| formula | symmetry | case | functional | remark | result |
|---|---|---|---|---|---|
| Mn₂S₄V | C2/m, No. 12 | - | GGA-PBEsol | - | N(E) within ~0.2 eV of E_F 0.740 states/eV per atom; spin polarization near the Fermi level -38.35 %; Hill shear modulus 60.73 GPa; Hill Young's modulus E_H 146.6 GPa; maximum spin magnetic moment on a single atom 2.045 Bohr magnetons; ν_VRH 0.207 |
| CaInLaZn | F4̄3m, No. 216 | - | vdW-DF3-opt1 | - | N(E) within ~0.2 eV of E_F 0.535 states/eV per atom; mean Fermi velocity ⟨v_F⟩ 4.377 10⁵ m/s |
| AuBaMg₂ (0 0 1) surface | Cmcm, No. 63 | 12.6 Å thick layer | BEEF-vdW | - | N(E) within ~0.2 eV of E_F 0.627 states/eV per atom |
| Mg8Rh2Au | C2/m | (001) surface, 12.4 Å film | BEEF-vdW | doubtful | N(E) within ~0.2 eV of E_F 0.369 states/eV per atom |
| IrCoCuAl | F-43m | - | vdW-DF | - | N(E) within ~0.2 eV of E_F 1.059 states/eV per atom; mean Fermi velocity ⟨v_F⟩ 2.670 10⁵ m/s; spin polarization near the Fermi level -66.17 %; maximum spin magnetic moment on a single atom 0.970 Bohr magnetons |
| Ga₃RhSc₂ (101̄0) surface | P6₃/mmc, No. 194 | 13.6 Å thick layer | HSE | - | N(E) within ~0.2 eV of E_F 0.403 states/eV per atom |
| Hf₂In₃Zr | - | (010)-cut slab, ~13 Å thick ({110} of the parent tetragonal lattice), outermost In replaced by Ga | r²SCAN | - | N(E) within ~0.2 eV of E_F 0.636 states/eV per atom |
| AlTa (112̄0) surface | P6₃/mmc, No. 194 | 8.7 Å thick layer | r²SCAN | doubtful | N(E) within ~0.2 eV of E_F 0.622 states/eV per atom |
| Au₂Cu₃ (0001) surface | R3̄m, No. 166 | 3.6 Å thick layer | PBEsol+SOC | doubtful: the k-mesh, or the interpolation on it, may be too coarse | N(E) within ~0.2 eV of E_F 0.539 states/eV per atom |
| Al₆FeGe₂ (101̄0) surface | P6̄2m, No. 189 | 5.8 Å thick layer | r2SCAN+rVV10 | - | N(E) within ~0.2 eV of E_F 0.324 states/eV per atom |
| AsCoNi | P6̄2m, No. 189 | - | GGA-PBEsol | - | N(E) within ~0.2 eV of E_F 0.764 states/eV per atom |
| NTa₂Zr | P4/nmm, No. 129 | - | GGA-PBEsol | - | N(E) within ~0.2 eV of E_F 0.638 states/eV per atom |
| SiY₃ | - | (010)-cut slab, film thickness ~14 Å | rev-vdW-DF2 | - | N(E) within ~0.2 eV of E_F 1.198 states/eV per atom |
| Ga4S3Te3 | Cm | sheet, 1 layer | r2SCAN+D3(BJ)+SOC | - | N(E) within ~0.2 eV of E_F 0.149 states/eV per atom |
| Nb2Co2In | P4/mbm | (100) surface, 3.5 Å film | DFT-LDA | - | N(E) within ~0.2 eV of E_F 2.016 states/eV per atom; spin polarization near the Fermi level 11.96 %; maximum spin magnetic moment on a single atom 0.246 Bohr magnetons |
| tetragonal CoO₆OsSr₂ | - | - | r2SCAN+rVV10 | - | N(E) within ~0.2 eV of E_F 0.682 states/eV per atom; spin polarization near the Fermi level 24.21 %; maximum spin magnetic moment on a single atom 2.792 Bohr magnetons |
| In2PSb | P21/m | (001) surface, 10.8 Å film | HSE | - | N(E) within ~0.2 eV of E_F 0.315 states/eV per atom |
| Mo₂V₉ (1 1 0) surface | C2/m, No. 12 | 7.9 Å thick layer | HSE | - | N(E) within ~0.2 eV of E_F 0.787 states/eV per atom |
| C₂NiPu (0 1 0) surface | Amm2, No. 38 | 6.8 Å thick layer | GGA-PBEsol | - | N(E) within ~0.2 eV of E_F 1.900 states/eV per atom; spin polarization near the Fermi level 79.67 %; maximum spin magnetic moment on a single atom 4.627 Bohr magnetons |
| Al₃CoNiRh | P3m1, No. 156 | - | OFR2 | - | N(E) within ~0.2 eV of E_F 0.382 states/eV per atom; spin polarization near the Fermi level 19.29 %; maximum spin magnetic moment on a single atom 0.814 Bohr magnetons |
| Ni2AgCuAl6 | P3m1 | (11-20) surface, 6.2 Å film | r²SCAN | doubtful | N(E) within ~0.2 eV of E_F 0.354 states/eV per atom |
| ordered Zr₀.₆Ti₀.₄N (0 1 0) surface | Immm, No. 71 | 6.7 Å thick layer | DFT-LDA | doubtful | N(E) within ~0.2 eV of E_F 0.440 states/eV per atom |
| Pt2Ni8Ga | C2/m | (110) surface, 3.5 Å film | GGA-PBEsol | - | N(E) within ~0.2 eV of E_F 1.668 states/eV per atom; spin polarization near the Fermi level -69.38 %; maximum spin magnetic moment on a single atom 0.728 Bohr magnetons |
| Ir₂Y₅ (0 0 1) surface | C2/c, No. 15 | 3.5 Å thick layer | r²SCAN | - | N(E) within ~0.2 eV of E_F 1.071 states/eV per atom |
| N₄TaW₃ (112̄0) surface | P6̄m2, No. 187 | 4.3 Å thick layer | r²SCAN | - | N(E) within ~0.2 eV of E_F 0.561 states/eV per atom |
| NiSc (1 1 0) surface | Pm3̄m, No. 221 | 4.4 Å thick layer | DFT-LDA | - | N(E) within ~0.2 eV of E_F 0.758 states/eV per atom |
| As₂Pd₄Sc (0 0 1) surface | P4₂/mnm, No. 136 | 10.0 Å thick layer | GGA-PBEsol | - | N(E) within ~0.2 eV of E_F 0.555 states/eV per atom |
| CuHf₄Zn (1 1 0) surface | P4/mmm, No. 123 | 4.5 Å thick layer | vdW-DF | - | N(E) within ~0.2 eV of E_F 1.305 states/eV per atom |
| Al₃CuPd₄ (1 1 0) surface | P4/mmm, No. 123 | 6.4 Å thick layer | GGA-PBEsol | - | N(E) within ~0.2 eV of E_F 0.406 states/eV per atom |
| Br₆Cs₂Tc | - | (110)-cut slab, with a thickness of about 11 Å, orientation given in the ordered crystal's own axes | HSE | doubtful: the run may have ended in a false, metastable or unconverged electronic or spin state | N(E) within ~0.2 eV of E_F 0.568 states/eV per atom |
| HfPtSi₂ (0 1 0) surface | Pmn2₁, No. 31 | 11.4 Å thick layer | DFT-LDA | doubtful | N(E) within ~0.2 eV of E_F 0.341 states/eV per atom |
| AuPdV (1 0 0) surface | I4mm, No. 107 | 11.0 Å thick layer | GGA-PBEsol | - | N(E) within ~0.2 eV of E_F 1.066 states/eV per atom |